Simulation summary

| Crystal | Symmetry | Case | Functional | Heat of formation [eV per atom] |
|---|---|---|---|---|
| In2SiSe5 | Cmc21 | - | r2SCAN+rVV10 | -0.59 |
| Ba3As2 | P-3m1 | no spin | r²SCAN | -1.32 |
| K5SiN3 | C2/m | no spin | r²SCAN | -0.16 |
| Na2HfS3 | Fddd | - | r2SCANh | -1.75 |
| FeSc4SbO10 | Pm | - | r2SCAN+U | -3.04 |
| SmFe10Si2 | Immm | - | r²SCAN | -0.17 |
| Ta2RhZn | P4/nmm | - | r²SCAN | -0.36 |
| Y2ZrN2S2 | Pnma | - | r2SCAN+rVV10 | -2.18 |
| Ga2B3 | P-3m1 | - | r²SCAN | 0.22 |
| Ta3Ge | P42/n | - | r²SCAN | -0.33 |
| Mg2WSe5 | Pnnm | - | r2SCAN+rVV10 | -0.63 |
| FeAlGe2 | P-3m1 | - | r²SCAN | -0.06 |
| ZnPdGa2Te5 | P21 | - | r2SCAN+rVV10 | -0.34 |
| ZnBeSe2 | P-4m2 | - | r2SCAN+rVV10 | -0.86 |
| BaCu4N2 | P1 | - | r²SCAN | -0.14 |
| CrAgAl2 | P4mm | - | r²SCAN | -0.12 |